Simulation summary

DFT (r2SCAN) predicts that an In atom (bonded to 4 O and 1 H; to 4 O without the defect; 1.87 Å from the defect) at an O vacancy holding two H (charge +2; as one H on metal and a hydroxyl; the missing O was bonded to 2 In and 1 Ga; nearest metals Ga at 1.7 Å, In at 2.1 Å, Zn at 3.2 Å, In at 3.3 Å and Zn at 3.4 Å) in amorphous mixed oxide of indium, gallium and zinc in the atomic proportions 5:1:6 (remark: such values missed their lab check, which had only other elements; a learned potential made the glass) has a ¹¹⁵In NMR quadrupolar coupling parameter C_Q of -214 MHz and a quadrupolar asymmetry of 0.56.

DFT (r2SCAN) gives an In atom (with a share of the trapped electrons; neighbours O at 2.13, 2.21, 2.24, 2.27 and 2.47 Å; nearest metal In at 2.84 Å; 5.51 Å from the defect) at an O vacancy holding one H (charge -1; as H on metal; the missing O was bonded to 1 In, 1 Ga and 2 Zn; nearest metals Zn at 1.6 Å, Zn at 1.9 Å, Ga at 2.2 Å, In at 2.6 Å and Ga at 3.0 Å) in melt-quenched amorphous InGaZnO4 (quench rate 3 K/ps) (remark: such values missed their lab check, which had only other elements; a learned potential made the glass; metals trap two of the electrons, and in HSE06 such forms are almost never as stable as charge +1; the sign means little, as η is near 1) a ¹¹⁵In NMR quadrupolar coupling parameter C_Q of 245 MHz and a quadrupolar asymmetry of 0.90.

LAK on r2SCAN geometries gives an In atom (bonded to 5 O; 3.19 Å from the defect) at an O vacancy (charge +2; the missing O was bonded to 2 In and 1 Ga; nearest metals In at 2.4 Å, In at 2.5 Å, Ga at 3.0 Å, In at 3.2 Å and Ga at 3.4 Å) in amorphous In-Ga-O with In:Ga = 3:1 (remark: such values missed their lab check, which had only other elements; a learned potential made the glass) a ¹¹⁵In NMR quadrupolar coupling parameter C_Q of 230 MHz.

DFT (r2SCAN) predicts that an In atom (bonded to 6 O; 3.85 Å from the defect) at an O vacancy holding two H (charge 0; as two H on metals; the missing O was bonded to 1 Ga and 3 Zn; nearest metals Ga at 1.8 Å, Zn at 2.0 Å, Zn at 2.2 Å, Zn at 2.2 Å and Ga at 3.0 Å) in amorphous mixed oxide of indium, gallium and zinc in the atomic proportions 1:3:2 (remark: such values missed their lab check, which had only other elements; a learned potential made the glass; the sign means little, as η is near 1) has a ¹¹⁵In NMR quadrupolar coupling parameter C_Q of -284 MHz and a quadrupolar asymmetry of 0.92.

HSE06 on r2SCAN geometries gives an In atom (bonded to 6 O at 2.10 to 2.45 Å) in amorphous mixed oxide of indium, gallium and zinc in the atomic proportions 2:1:1 (no defects, quench #6) (remark: such values missed their lab check, which had only other elements; a learned potential made the glass) a ¹¹⁵In NMR quadrupolar coupling parameter C_Q of -198 MHz.

LAK on r2SCAN geometries gives an In atom (bonded to 6 O; 2.83 Å from the defect) at interstitial H (charge +1; as a hydroxyl; nearest metals Zn at 2.3 Å, Zn at 2.6 Å, Zn at 2.6 Å, In at 2.7 Å and In at 2.8 Å) in amorphous mixed oxide of indium, gallium and zinc in the atomic proportions 1:1:2 (remark: such values missed their lab check, which had only other elements; a learned potential made the glass) a ¹¹⁵In NMR quadrupolar coupling parameter C_Q of 237 MHz.

LAK on r2SCAN geometries predicts that an In atom (bonded to 6 O at 2.08 to 2.37 Å) in amorphous mixed oxide of indium, gallium and zinc in the atomic proportions 2:3:1 (no defects, quench #2) (remark: such values missed their lab check, which had only other elements; a learned potential made the glass) has a ¹¹⁵In NMR quadrupolar coupling parameter C_Q of 195 MHz.

DFT (r2SCAN) predicts that an In atom (bonded to 6 O; to 5 O without the defect; 3.90 Å from the defect) at an O vacancy holding two H (charge 0; as two H on metals; the missing O was bonded to 2 In, 1 Ga and 1 Zn; nearest metals Zn at 1.9 Å, In at 2.2 Å, Ga at 2.3 Å, In at 2.6 Å and Zn at 3.1 Å) in amorphous mixed oxide of indium, gallium and zinc in the atomic proportions 2:1:2 (remark: such values missed their lab check, which had only other elements; a learned potential made the glass; includes a lasting rearrangement of the glass) has a ¹¹⁵In NMR quadrupolar coupling parameter C_Q of 201 MHz and a quadrupolar asymmetry of 0.86.

HSE06 on r2SCAN geometries gives an In atom (bonded to 5 O at 2.08 to 2.16 Å) in amorphous mixed oxide of indium, gallium and zinc in the atomic proportions 3:1:2 (no defects, quench #7) (remark: such values missed their lab check, which had only other elements; a learned potential made the glass) a ¹¹⁵In NMR quadrupolar coupling parameter C_Q of 214 MHz.

HSE06 on r2SCAN geometries predicts that an In atom (bonded to 5 O; 2.52 Å from the defect) at an O vacancy holding one H (charge +1; as H on metal; the missing O was bonded to 2 In and 2 Ga; nearest metals Ga at 1.8 Å, Ga at 2.1 Å, In at 2.5 Å, In at 2.5 Å and Zn at 3.2 Å) in amorphous mixed oxide of indium, gallium and zinc in the atomic proportions 4:2:3 (remark: such values missed their lab check, which had only other elements; a learned potential made the glass) has a ¹¹⁵In NMR quadrupolar coupling parameter C_Q of -105 MHz.

LAK on r2SCAN geometries gives an In atom (bonded to 5 O; 2.91 Å from the defect) at interstitial H (charge -1; as a hydroxyl; nearest metals Ga at 2.4 Å, Zn at 2.6 Å, In at 2.7 Å, Ga at 2.8 Å and In at 2.9 Å) in amorphous mixed oxide of indium, gallium and zinc in the atomic proportions 3:2:1 (remark: such values missed their lab check, which had only other elements; a learned potential made the glass; it may ionize in a larger cell; metals trap two of the electrons, and in HSE06 such forms are almost never as stable as charge +1) a ¹¹⁵In NMR quadrupolar coupling parameter C_Q of 107 MHz.

HSE06 on r2SCAN geometries predicts that an In atom (bonded to 6 O; 2.96 Å from the defect) at interstitial H (charge -1; as H on metal; nearest metals In at 2.0 Å, In at 2.0 Å, In at 2.5 Å, In at 3.0 Å and Zn at 3.1 Å) in amorphous mixed oxide of indium, gallium and zinc in the atomic proportions 10:1:1 (remark: such values missed their lab check, which had only other elements; a learned potential made the glass; usually not the lowest form at this charge) has a ¹¹⁵In NMR quadrupolar coupling parameter C_Q of -141 MHz.

DFT (r2SCAN) gives an In atom (bonded to 5 O; 3.02 Å from the defect) at an O vacancy holding one H (charge +1; as H on metal; the missing O was bonded to 1 In and 3 Zn; nearest metals Zn at 1.9 Å, Zn at 2.0 Å, Zn at 2.1 Å, Zn at 2.7 Å and In at 3.0 Å) in amorphous In-Zn-O with In:Zn = 1:1 (remark: such values missed their lab check, which had only other elements; a learned potential made the glass; includes a lasting rearrangement of the glass) a ¹¹⁵In NMR quadrupolar coupling parameter C_Q of 158 MHz and a quadrupolar asymmetry of 0.28.

HSE06 on r2SCAN geometries predicts that an In atom (bonded to 6 O; 3.77 Å from the defect) at an O vacancy holding one H (charge -1; as H on metal; the missing O was bonded to 4 Zn; nearest metals Zn at 1.3 Å, Zn at 1.7 Å, Zn at 1.7 Å, Zn at 2.8 Å and In at 3.3 Å) in amorphous In-Zn oxide (In:Zn = 1:3) (remark: such values missed their lab check, which had only other elements; a learned potential made the glass; it may ionize in a larger cell; metals trap two of the electrons, and in HSE06 such forms are almost never as stable as charge +1; includes a lasting rearrangement of the glass) has a ¹¹⁵In NMR quadrupolar coupling parameter C_Q of -132 MHz.

LAK on r2SCAN geometries predicts that an In atom (neighbours O at 2.08, 2.13, 2.31, 2.40 and 2.61 Å; H at 1.81 Å; nearest metal In at 3.22 Å; 1.81 Å from the defect) at an O vacancy holding one H (charge +1; as H on metal; the missing O was bonded to 3 In; nearest metals In at 1.9 Å, In at 2.3 Å, In at 2.4 Å, In at 3.4 Å and In at 4.0 Å) in amorphous In2O3 (remark: such values missed their lab check, which had only other elements; a learned potential made the glass) has a ¹¹⁵In NMR quadrupolar coupling parameter C_Q of -286 MHz and a quadrupolar asymmetry of 0.64.

HSE06 on r2SCAN geometries predicts that an In atom (bonded to 6 O; 3.80 Å from the defect) at an O vacancy (charge +2; the missing O was bonded to 3 In; nearest metals In at 2.1 Å, In at 2.3 Å, In at 2.9 Å, Zn at 2.9 Å and Zn at 3.1 Å) in amorphous In-Zn-O with In:Zn = 1:5 (remark: such values missed their lab check, which had only other elements; a learned potential made the glass; includes a lasting rearrangement of the glass) has a ¹¹⁵In NMR quadrupolar coupling parameter C_Q of -145 MHz.

LAK on r2SCAN geometries predicts that an In atom (bonded to 5 O; 3.36 Å from the defect) at interstitial H (charge -1; as a hydroxyl; nearest metals Ga at 2.5 Å, Ga at 2.5 Å, Ga at 2.5 Å, In at 2.5 Å and Ga at 3.1 Å) in amorphous In-Ga oxide (In:Ga = 1:1) (remark: such values missed their lab check, which had only other elements; a learned potential made the glass; metals trap two of the electrons, and in HSE06 such forms are almost never as stable as charge +1; includes a lasting rearrangement of the glass) has a ¹¹⁵In NMR quadrupolar coupling parameter C_Q of 154 MHz.

LAK on r2SCAN geometries predicts that an In atom (bonded to 5 O; to 4 O without the defect; 3.32 Å from the defect) at interstitial H (charge +1; as a hydroxyl; nearest metals Zn at 2.5 Å, Zn at 2.5 Å, In at 2.7 Å, In at 2.9 Å and Zn at 3.1 Å) in amorphous In-Zn-O with In:Zn = 1:2 (remark: such values missed their lab check, which had only other elements; a learned potential made the glass; includes a lasting rearrangement of the glass) has a ¹¹⁵In NMR quadrupolar coupling parameter C_Q of -159 MHz.

LAK on r2SCAN geometries predicts that an In atom (bonded to 5 O at 2.11 to 2.19 Å) in amorphous In-Zn-O with In:Zn = 2:1 (no defects, quench #2) (remark: such values missed their lab check, which had only other elements; a learned potential made the glass; the sign means little, as η is near 1) has a ¹¹⁵In NMR quadrupolar coupling parameter C_Q of -50 MHz.

HSE06 on r2SCAN geometries gives an In atom (bonded to 5 O; 2.71 Å from the defect) at interstitial H (charge -1; as a hydroxyl; nearest metals Zn at 2.4 Å, Zn at 2.5 Å, In at 2.7 Å, In at 2.7 Å and In at 3.5 Å) in amorphous In-Zn-O with In:Zn = 5:1 (remark: such values missed their lab check, which had only other elements; a learned potential made the glass; it may ionize in a larger cell; metals trap two of the electrons, and in HSE06 such forms are almost never as stable as charge +1; includes a lasting rearrangement of the glass) a ¹¹⁵In NMR quadrupolar coupling parameter C_Q of -371 MHz.

LAK on r2SCAN geometries gives an In atom (bonded to 5 O; 3.61 Å from the defect) at interstitial H (charge +1; as a hydroxyl; nearest metals Ga at 2.5 Å, Zn at 2.6 Å, In at 2.7 Å, In at 2.9 Å and In at 3.1 Å) in amorphous In-Ga-Zn oxide (In:Ga:Zn = 3:1:1) (remark: such values missed their lab check, which had only other elements; a learned potential made the glass) a ¹¹⁵In NMR quadrupolar coupling parameter C_Q of 182 MHz.

DFT (r2SCAN) predicts that an In atom (bonded to 6 O; 3.43 Å from the defect) at interstitial H (charge -1; as H on metal; nearest metals In at 1.8 Å, In at 1.9 Å, Ga at 2.7 Å, Ga at 3.2 Å and In at 3.4 Å) in amorphous mixed oxide of indium, gallium and zinc in the atomic proportions 2:2:1 (remark: such values missed their lab check, which had only other elements; a learned potential made the glass; usually not the lowest form at this charge) has a ¹¹⁵In NMR quadrupolar coupling parameter C_Q of -57 MHz and a quadrupolar asymmetry of 0.73.

HSE06 on r2SCAN geometries predicts that an In atom (bonded to 6 O; to 5 O without the defect; 2.60 Å from the defect) at interstitial H (charge -1; as a hydroxyl; nearest metals Zn at 2.3 Å, In at 2.5 Å, In at 2.6 Å, In at 2.6 Å and In at 2.8 Å) in amorphous mixed oxide of indium, gallium and zinc in the atomic proportions 4:1:1 (remark: such values missed their lab check, which had only other elements; a learned potential made the glass; it may ionize in a larger cell; metals trap two of the electrons, and in HSE06 such forms are almost never as stable as charge +1) has a ¹¹⁵In NMR quadrupolar coupling parameter C_Q of -283 MHz.